Simulation summary

Formula; Theory; Remark; Energy barrier for migration along [1-10] of the pair formed by F on an Ir site and an Ir vacancy [eV]; Energy barrier for migration along [11-1] of the pair formed by F on an Ir site and an Ir vacancy [eV]; Em(F_i) along [1-10] [eV]; Em(F_i) along [11-1] [eV]
F diffusion along the symmetrical [1-10] tilt boundary (Σ = 3, (112) boundary plane) in face-centred cubic Ir; RPBE; the same calculation in r2SCAN missed its lab check; 1.77; 2.04; 0.76; 2.46